crystal & space group & system & functional & remark & anisotropic ¹⁹⁵Pt hyperfine coupling constant b (A∥ = a + 2b) [MHz] \\
\hline
4H-SiC & P63mc & Pt on Si's site, 4H polytype, charge +1, spin 1/2, on the hexagonal site of Si, about Cs symmetry, nucleus: Pt with 4 C at 2.01 to 2.07 Å, part of the defect and with the most spin & DD-PBE0 on HSE06 geometries & transition-metal guests' couplings missed their lab check; the orbital term is left out, and may be large & 328 \\